Computed values

PET-OMat-S (machine-learned potential) predicts that GaAlAsBi (R3m, rhombohedral) has a Voigt–Reuss–Hill shear modulus of 25.45 GPa, a Hill Young's modulus E<sub>H</sub> of 64.53 GPa, an elastic stiffness constant C<sub>11</sub> of 81.41 GPa, an elastic stiffness constant C<sub>12</sub> of 28.76 GPa, an elastic stiffness constant C<sub>13</sub> of 26.43 GPa and an elastic stiffness constant C<sub>33</sub> of 90.97 GPa. r2SCANh predicts that lithium manganese(III) oxide (P2/c, monoclinic) has a net magnetic moment μ of 0.00 μB/atom. PET-OMat-S (machine-learned potential) gives antiperovskite La<sub>3</sub>AlC (remark: without LO-TO splitting) a highest Γ-point phonon frequency of 129 cm-1. r2SCAN meta-GGA predicts that PbSiGe<sub>6</sub> (I-4, tetragonal) (+3% biaxial strain in the (001) plane, other dimensions held) has a calculated E<sub>gap</sub> of 0.00 eV.